Simulation summary

Task: estimate the r²SCAN result for tetragonal HfTi2PdN (P4/mmm, tetragonal).
Answer: unscreened intraband plasma energy 3.28 eV, unscreened plasma energy (minimum over polarisation directions) 3.17 eV, lowest plasmon frequency 10.86 eV, solar absorptance at zero transmittance 47 %, visible transmittance T_vis at a film thickness of 10 nm 25 % and spectral width of the hyperbolic regime 0.00 eV

Q: What does r²SCAN give for tetragonal BaAuZn2P (I4mm, tetragonal)?
A: The optical reflectivity R at 450 nm is 44 %, the optical reflectivity R at 550 nm is 42 %, the optical reflectivity R at 633 nm is 42 % and the optical reflectivity R at 650 nm is 41 %.

Q: What does r²SCAN give for tetragonal MgIr3Al2 (P4/mmm, tetragonal)?
A: The Ir 5d PDOS per atom integrated over occupied states is 8.3, the barycentre of the filled part of the Ir 5d band referenced to the Fermi energy is -2.96 eV, the Al 3p PDOS per atom integrated over occupied states is 2.2 and the barycentre of the filled part of the Al 3p band referenced to the Fermi energy is -4.68 eV.

Q: What does r²SCAN give for orthorhombic Y2PdPtAl4 (Amm2, orthorhombic)?
A: The K_0 is 99 GPa.